Simulation summary

HSE06 on r2SCAN geometries predicts that an O atom (bonded to 2 In, 1 Ga and 1 Zn; 3.89 Å from the defect) at interstitial H (charge -1; as H on metal; nearest metals Zn at 1.6 Å, In at 1.9 Å, In at 3.0 Å, Zn at 3.3 Å and Zn at 3.3 Å) in a-InGaZnO (In:Ga:Zn = 2:2:1) (remark: such values missed their lab check; a learned potential made the glass; usually not the lowest form at this charge; includes a lasting rearrangement of the glass) has a NQCC C_Q for ¹⁷O of 2.59 MHz.
r2SCAN+rVV10 predicts that one Ta atom on suspended single-layer h-BN with a 21.8° tilt GB made of 5-7 rings, B-B bonded (adatom arriving from the upper side, at its relaxed position) (remark: this method missed its lab check) has a height relative to the layer mid-plane (negative below) of 1.39 Å.
HSE06 on r2SCAN geometries predicts that a Zn atom (bonded to 4 O; 2.38 Å from the defect) at interstitial H (charge -1; as a hydroxyl; nearest metals Zn at 2.2 Å, Zn at 2.4 Å, Zn at 2.4 Å, Zn at 2.4 Å and Zn at 2.4 Å) in amorphous indium-zinc oxide (1:3 In:Zn) (remark: such values missed their lab check; a learned potential made the glass; it may ionize in a larger cell; metals trap two of the electrons, and in HSE06 such forms are almost never as stable as charge +1) has a ⁶⁷Zn quadrupolar coupling constant C_Q of -19.3 MHz.
PBEsol predicts that antipolar o-ZrO2 (Pbca) with 9.38% Ni cation substitution compensated by 4.69% vacancies on the O sublattice (unstressed, disorder represented by a single Zr29Ni3O61 quasirandom cell) (remark: not checked against measurements) has a total energy difference with respect to the polar Pca2_1 polymorph of -11.4 meV per formula unit.
transition-state theory on rev-vdW-DF2//r2SCAN+rVV10 gives Hf(NO3)4 adsorbed on a full inhibitor layer of butanethiol (bound by BuSH → C4H9S* + ½ H2; 5.7 per nm²) on bare Ru(0001) (1.57 nm² cell, gas at 10 Pa) (remark: not checked against measurements; the adsorbed precursor is ionized, so this holds only at about one per cell; with estimated vibrations) a log10 of the equilibrium fractional coverage by the intact molecule at 250 °C, ignoring reactions of -7.1.
binary-encounter-Bethe (BEB) theory on Hartree-Fock orbitals with an ωB97M-V threshold gives gaseous Ta(NtBu)Br2 (name: dibromo(tert-butylimido)tantalum) (remark: not checked against measurements; Hartree-Fock's electronic state may differ from DFT's) an electron-impact ionisation rate coefficient for Maxwellian electrons at kT = 2 eV of 6.4e-16 m³/s, an electron-impact ionisation rate coefficient for Maxwellian electrons at kT = 3 eV of 5.1e-15 m³/s, an electron-impact ionisation rate coefficient for Maxwellian electrons at kT = 5 eV of 3.3e-14 m³/s and an electron-impact ionisation rate coefficient for Maxwellian electrons at kT = 10 eV of 1.7e-13 m³/s.
self-consistent HSE06 on r2SCAN+rVV10 geometries predicts that a wurtzite-phase GaN (0001) layer between two grounded N-terminated TaN (111) contacts (sharp-interface monodomain model, 8 cation planes, TaN (NaCl prototype, Fm-3m) strained to the film's in-plane cell) (remark: not checked against measurements; an electrode reconstructed; a hybrid is unreliable in the metal) has an out-of-plane electric field Ez inside the film (negative if antiparallel to P) of -2.7 MV/cm.
HSE06 gives a vacancy of O in InGaZnO4 (P2/m) (with its cations ordered, on the O site with 3 In + 1 Zn neighbours at a mean 2.12 Å, net spin 1 μB at charge +1 and 0 μB at charge 0, in a metastable form at charge 0) (remark: one charge is never the lowest (negative U); such values missed their lab check) an energy released on relaxing charge state +1 from the equilibrium geometry of charge state 0 to its own of 1.18 eV and an energy released on relaxing charge state 0 from the equilibrium geometry of charge state +1 to its own of 0.87 eV.
PBEsol predicts that wurtzite AlN with Si on 6.25% of the cation sites and compensating vacancies on 2.08% of the cation sites ((0001) film at 0% biaxial strain, one quasi-random Al44Si3N48 cell) (remark: the same calculation in r2SCAN+rVV10 missed its lab check) has a kt² of 7.7 %.
transition-state theory on optB88-vdW//r2SCAN+rVV10 predicts that the reaction Ru(tmm)(CO)3 → Ru(tmm)(CO)2* + CO (Ru(tmm)(CO)3 = tricarbonyl(trimethylenemethane)ruthenium) at a full inhibitor layer of acetic acid (bound by AcOH + OH* → C2H3O2* + H2O; 0.7 per nm²) on methylated amorphous SiO2 (a model of SiOCH), with 2.8 Si-CH3 and 1.4 OH per nm² (1.45 nm² cell, gas at 10 Pa) (remark: not checked against measurements; an unconfirmed saddle; one patch of a glass that a learned potential made; the slab may have a lower form; with estimated vibrations) has a log10 of the site-normalised net rate (s⁻¹) at 150 °C, parallel reactions not considered of -12.9, a log10 of the site-normalised net rate (s⁻¹) at 250 °C, parallel reactions not considered of -10.5 and a log10 of the site-normalised net rate (s⁻¹) at 350 °C, parallel reactions not considered of -8.9.
r2SCAN predicts that a Zn atom (bonded to 4 O; 3.23 Å from the defect) at an O vacancy holding one H (charge +1; as H on metal; the missing O was bonded to 3 Ga; nearest metals Ga at 1.8 Å, Ga at 2.0 Å, Ga at 2.0 Å, Zn at 3.2 Å and Ga at 3.4 Å) in amorphous gallium-zinc oxide (5:1 Ga:Zn) (remark: not checked against measurements; a learned potential made the glass; includes a lasting rearrangement of the glass; without the cell's charged background, about 0.2 eV higher per unit of positive charge; with the core hole its sign may differ) has an initial-state zinc 1s core-electron binding energy minus its mean value in the film without defects of 0.34 eV and an initial-state ΔBE(Zn 1s) vs. the same atom without the defect of 0.25 eV.
LAK on r2SCAN geometries gives an O atom (bonded to 2 In and 1 Zn; 3.66 Å from the defect) at an O vacancy (charge +2; the missing O was bonded to 1 In, 1 Ga and 2 Zn; nearest metals Zn at 2.0 Å, Ga at 2.1 Å, In at 2.3 Å, Zn at 2.8 Å and Zn at 3.0 Å) in a-InGaZnO (In:Ga:Zn = 5:1:6) (remark: such values missed their lab check; a learned potential made the glass) a NQCC C_Q for ¹⁷O of 4.91 MHz.
r2SCAN + one-dimensional multiphonon theory with HSE06 coupling gives a H interstitial defect neighboring a vacant O site (H(i)–Va(O)) in wurtzite zinc oxide (P6_3mc, #186) (net magnetization 0 μB (q = +3), 1 μB (q = +2), metastable geometry for q = +3) (remark: one charge is never the lowest (negative U); the pair isn't bound at some charges; one vibration describes it poorly; from an extrapolated curve; near or past the s-wave limit, so it only shows fast capture; such values missed their lab check badly, and real capture can be far faster) a direct multiphonon electron capture cross-section at 300 K, charge state +3 of 2.4e-11 cm².
r2SCAN+rVV10 predicts that polar orthorhombic (Pca21) HfO2 with Mn on 3.12% of the cation sites and compensating vacancies on 1.56% of the O sites (stress-free, one quasi-random Hf31MnO63 cell) (remark: not checked against measurements) has a Hill-averaged bulk modulus of 222 GPa and a VRH shear modulus of 113 GPa.
TASK gives Ga2PtLi (Fm-3m, #225) (remark: not checked against measurements) a G/A (ballistic) across (001) of 0.712 ×10¹⁵ S/m², a G/A (ballistic) across (110) of 0.695 ×10¹⁵ S/m², a G/A (ballistic) across (111) of 0.727 ×10¹⁵ S/m² and a mean ballistic G/A, averaged over all planes of 0.711 ×10¹⁵ S/m².
PBEsol on r2SCAN+rVV10 geometries gives anatase TiO2 with 6 Ti replaced by Sn in a supercell of 8 formula units (single stress-free SQS cell, C2/m, axes as in undistorted anatase, a ≤ b) (remark: this method missed its lab check) a clamped-ion permittivity ε∞,a of 4.60, a bb component of the electronic dielectric tensor of 4.54 and an optical dielectric constant along the c axis of 4.61.
HISS gives substitutional N on the O site in amorphous Ga-Zn-O (Ga:Zn = 2:1) (site: O, original bonds: O–Ga 1.87 Å, O–Ga 1.90 Å, O–Ga 1.94 Å) (remark: a learned potential made the glass; not checked against measurements, and a related check on crystals missed; a single hole may be bound too weakly; one site in one model) a donor ionization energy (+1/0) of 2.60 eV, a (0/−1) CTL below the CBM of 1.86 eV, a (+1/0) CTL above the VBM of 1.64 eV and an acceptor ionization energy (0/−1) of 2.38 eV.
PBE0-D3(BJ)//ωB97X-D3(BJ) gives the product complex of the gas-phase reaction Ru(EtCp)(dmpd) + Si(NH2)4 → Ru(NHSi(NH2)3)(dmpd) + EtCpH (singlet; second reactant: a molecular model of an amino group; surface modeled: silicon nitride; EtCpH: 1-ethylcyclopentadiene, dmpd: 2,4-dimethylpentadienyl) (remark: not checked against measurements) a ΔH(298 K) relative to separated reactants of 117.3 kJ/mol.
r2SCAN+rVV10 gives a surface Hf atom (bonded to 6 O, and to O of the adsorbate; 1.6 Å below the adsorbate-free surface's top heavy atom) beside the adsorbed product of the step O-Hf(C5H5)(NMe2)2* + H2O → O-Hf(C5H5)(NMe2)(OH)* + HNMe2 (earlier: HfCp(NMe2)3 binds at O-H and loses NMe2 as HNMe2) on hydroxylated (-111) surface of monoclinic HfO2 with 2.3 terminal and 2.3 bridging OH groups per nm² (surface coverage 0.76 nm⁻²) (remark: the product may have lower forms) a shortest Hf–O bond length of 2.02 Å, a d_max(Hf–O) of 2.25 Å and a Hf–O(ads) bond length of 2.16 Å.
CCSD(T)//ωB97X-D3(BJ) predicts that the gas-phase ion-pair formation e⁻ + Si(OMe)3 → Si(OMe)2⁺ + OCH3⁻ + e⁻ (remark: not checked against measurements) has an Eth (thermochemical, 0 K) of 9.89 eV.
ωB97M-V without VV10//ωB97X-D3(BJ) predicts that gaseous CI4 (name: tetraiodomethane) has a permanent dipole moment (PDM) of 0.00 D.
HSE06-D3(BJ)//r2SCAN+rVV10 predicts that the reaction BH3(g) → BH2* + H* (dissociative adsorption; BH2 goes to the Ge atom and H to the Si atom) at two neighbouring rebonded atoms at a step's foot (bare Si and bare Ge) on Si(001)-(2×1) with SB steps having rebonded edges and H passivation away from the reaction site (in-plane supercell area 4.73 nm²) (remark: not checked against measurements) has a ΔE_rxn from the separated reactants to the product of -2.25 eV.
HSE06 predicts that a vacant Ga site neighboring Si on the Ga site (Va(Ga)–Si(Ga)) in wurtzite gallium nitride (charge 0, spin 1, about C1 symmetry, nucleus: N with 3 Ga at 1.92 to 1.93 Å, with the most spin) (remark: the ground state is unsure) has a l = 1 component of the spin population in the atom's PAW sphere of 0.539 electrons.
r2SCAN+rVV10 predicts that NH3 adsorbed on bare Au(111) (coverage 0.86 per nm², intact) (remark: the real surface's reconstruction is left out) has a q_ads (Bader, net) of 0.17 e and a work function change upon adsorption of -0.86 eV.